Formula & Symmetry & Case & Theory & Remark & Result \\
\hline
TiRu5Al4 & P4/mmm & neutral Ru vacancy (site 1 of 3), 40-atom cell & DFT (r2SCAN) & doubtful & DOS within ~0.4 eV of EF 0.589 states/eV per atom \\
cubic Cu₇Si & Fm3̄m & - & GAM & - & DOS within ~0.4 eV of EF 0.251 states/eV per atom \\
tetragonal GeNiTi & P4/nmm & - & DFT-PBEsol & - & DOS within ~0.4 eV of EF 0.575 states/eV per atom \\
Ti3Mo2Al2C3 & R3m & - & DFT (r2SCAN) & - & DOS within ~0.4 eV of EF 0.434 states/eV per atom \\
tetragonal AuNiPd₂ & P4/mmm & - & AM05 & - & DOS within ~0.4 eV of EF 1.181 states/eV per atom; maximum local spin moment 0.832 Bohr magnetons \\
trigonal Ni₃PtSi₅ & P3m1 & - & r2SCAN+rVV10 & - & DOS within ~0.4 eV of EF 0.274 states/eV per atom \\
La2Ni4GeP3 & P-4m2 & Sb substituting for Ge, 1 in 4 & DFT-PBEsol & - & DOS within ~0.4 eV of EF 0.531 states/eV per atom \\
hexagonal AuCuO₂ & P6₃/mmc & - & LDA+U & - & DOS within ~0.4 eV of EF 0.798 states/eV per atom; maximum local spin moment 0.001 Bohr magnetons \\